{"formula": "monoclinic HfO2", "sg": "P21/c, #14", "case": "Mo(i) center, spin magnetic moments of 0 and 1 μB in charge states 0 and -1, respectively, metastable in charge state 0", "xc": "DD-r²SCAN + one-dimensional multiphonon theory with HSE06 coupling", "remark": "a lower electronic state was found; the carrier changes its orbital on the way; from an extrapolated curve; such values missed their lab check badly, and real capture can be far faster", "direct multiphonon capture cross-section at 300 K (electron capture at charge 0) [cm²]": 1e-14}